Computed values

| Formula | Symmetry | Method | Result |
|---|---|---|---|
| GaPd12Y3 | P4/mmm, tetragonal | r²SCAN | nearest neighbours (Pd–Ga) 2.71 Å; nearest neighbours (Pd–Pd) 2.71 Å; nearest neighbours (Y–Pd) 2.88 Å |
| AgSr2Zn | Amm2, orthorhombic | r²SCAN | reflectance (450 nm) 56 %; reflectance (550 nm) 69 %; reflectance (633 nm) 65 %; reflectance (650 nm) 66 % |
| AlCoCuO4 | P41, tetragonal | r2SCAN+U | volume 9.4 Å³/atom |
| apatite-type BrO12Sr5V3 | - | r²SCAN | shear modulus 29.9 GPa; Young's modulus 76.0 GPa; Poisson ratio 0.27; density 4.25 g/cm³; hydrostatic bulk modulus 47.8 GPa; universal anisotropy index 0.77 |
| C10H11N3O2S | Cc, monoclinic | r2SCAN+rVV10 | mean electron effective mass 4.40 m_e |
| In2Se5 | C2/m, monoclinic | r2SCAN+rVV10 | elastic constant (C44) 15.4 GPa; elastic constant (C55) 9.9 GPa; elastic constant (C66) 8.7 GPa; elastic constant (C15) 1.3 GPa; elastic constant (C25) -2.7 GPa; elastic constant (C35) 5.7 GPa |
| BiSe2Y3 | P-3m1, trigonal | r2SCAN+rVV10 | theoretical band gap with spin-orbit coupling 0.00 eV |
| HfNiRhTi | F-43m, cubic | r²SCAN | formation energy -0.56 eV/atom |
| AuSbSnTe3 | P21/m, monoclinic | r2SCAN+rVV10 shifted to the HSE06 gap | refractive index at 589 nm (along b) 4.72; refractive index at 589 nm (nearly perpendicular to the bc plane) 4.25; refractive index at 589 nm (at 7° from c) 5.49 |
| O3PbTi | C2/m, monoclinic | r2SCAN+rVV10 | mean Bader charge (Pb) 1.37 e; mean Bader charge (Ti) 2.33 e; mean Bader charge (O) -1.23 e |
| Ba3In2Zn9 | Immm, orthorhombic | r²SCAN | interband ε2 (3 eV) 10; interband ε2 (5 eV) 3.6 |
| RbNp2Cl8 | P-1 | r2SCAN+rVV10 | net magnetic moment 0.64 μB/atom |
| F8KRb2Sn | P2/m, monoclinic | r²SCAN | electron mass (along c) 3.7 m_e |
| MgSb2 | Immm | r2SCAN+rVV10 | states at Fermi level with spin-orbit coupling 0.37 per eV per atom |
| MnPd12Bi3 | P4/mmm | r²SCAN | sizes of spin moments (with spin-orbit coupling, Mn) 4.27 μB |
| VCo6Si | P4/mmm | r²SCAN | magnetisation 0.89 T; spin polarisation at Fermi level -55 % |
| GaMnNbO6 | P42nm, tetragonal | r2SCAN+U | distance to the next valence band of its spin 0.35 eV |
| Zr3Cu2Au | P4mm | r²SCAN | volume 18.3 Å³/atom |
| KEu2Cl6 | P-31m | r2SCAN+rVV10 | net magnetic moment 1.44 μB/atom |
| Ba2S2Se2Ti | I4/mmm, tetragonal | r2SCAN+rVV10 | quadrupole coupling size (S) 6.01 MHz; highest NQR line (S) 3.01 MHz |
| Al3FeY10 | P63/mmc, hexagonal | r²SCAN | largest spin moment within a sphere 1.98 μB |
| NbCoP | Pnma | r²SCAN | states at the Fermi level 0.44 per eV per atom |
| Au3CoLa4 | P4/mmm, tetragonal | r2SCAN with spin–orbit coupling | orbital moments (spins along c, Co) 0.074 μB; orbital moments (spins along a, Co) 0.079 μB |
| Zr5AgSn3 | P63/mcm | r²SCAN | interband ε2 (0.5 eV) 51; interband ε2 (0.75 eV) 30; interband ε2 (1 eV) 26; interband ε2 (1.25 eV) 26; interband ε2 (1.5 eV) 22; interband ε2 (2 eV) 18 |